PBEsol on r2SCAN+rVV10 geometries predicts that a Pbcn ZrO₂ (100) slab in vacuum (6 cation layers) (indexed on a 5.0 × 5.6 × 5.2 Å cell, with 2 H2O taken up on each face per 29 Å² cell) (remark: the same calculation in r2SCAN+rVV10 missed its lab check; the Pbcn crystal isn't quite a minimum; the bare film is only metastable) has a reaction energy per H₂O taken up by the bare film (negative if exothermic) of -1.862 eV.
LDA on r2SCAN+rVV10 geometries predicts that a vacuum-separated HfO₂ (101) slab containing 5 cation planes and constructed from the tetragonal structure (space group P42/nmc) (indexed on a 3.6 × 3.6 × 5.2 Å cell, with 1 × (O replaced by 2 Cl) on each face per 45 Å² cell) (remark: not checked against measurements; the bare film is only metastable) has a reaction energy ΔE_r of the pristine film with HCl, releasing H₂O, per O replaced by 2 Cl (negative if favourable) of -2.295 eV.
r2SCAN on r2SCAN+rVV10 geometries gives an isolated slab with 8 metal-atom layers built from bulk ferroelectric Pca21 Hf₀.₅Zr₀.₅O₂ in the (011) orientation (polar axis c, Hf and Zr in alternate planes, with 3 H2O taken up on each face and 1 × (H⁺ taken off on the positive face and H⁺ added on the negative face) per 37 Å² cell) (remark: not checked against measurements; the bare film is only metastable) a H₂O adsorption energy per cell relative to the bare film (negative = favorable) of -9.114 eV.